DFT results

Calculations on K2AuInCl6 (P1) with r²SCAN+rVV10 shifted to the HSE06 gap yield a n(589 nm) at 63° from c of 1.77, a n(589 nm) at 31° from c of 1.79 and a refractive index n at 21° from [100] (λ = 589 nm) of 1.88. With r²SCAN+rVV10, we obtain for rhombohedral CaAg₂HgBr₆ (R3) a basal-plane hole effective mass of 1.9 m_0 and a hole mass parallel to the c-axis of 1.4 m_0. With r²SCAN+rVV10, we obtain for triclinic C₂₀H₂₀N₂NiO₁₀ (P-1) an average volume per atom of 8.9 A^3/atom. With r²SCAN, we obtain for tetragonal Y₂TaPd₉ (P4/mmm) (remark: metallic, and in good metals electrons carry most of the heat) a B/G ratio of 2.08, a longitudinal wave velocity of 4.86 km s⁻¹, a vt of 2.63 km s⁻¹, an average acoustic velocity of 2.94 km s⁻¹, a Debye characteristic temperature of 344 K and a minimum lattice thermal conductivity κ_min of 0.87 W m⁻¹ K⁻¹. With r²SCAN+rVV10, we obtain for Y4Bi2PTe (P2/m) an ε″ (interband, 3 eV) of 13 and an ε″ (interband, 5 eV) of 9.1. Calculations on Zr5TaRh6 (C2/m) with r²SCAN yield a ratio of absorption cross-section to particle volume for a small sphere suspended in water at wavelengths of 400 to 700 nm of 12 μm²/μm³ and a ratio of absorption cross-section to particle volume for a small sphere suspended in water at wavelengths of 700 to 1350 nm of 4.7 μm²/μm³. With r²SCAN+rVV10, we obtain for orthorhombic Cs₄Cl₃F (Cmmm) a calculated band-gap energy of 5.32 eV. With r²SCAN, we obtain for cubic RhPdP (F-43m) an average volume per atom of 14.5 A^3/atom.